P2WO6 [C2/m, no. 12] by PET-MAD-S 1.6 (machine-learned potential) → volume 14.8 Å³/atom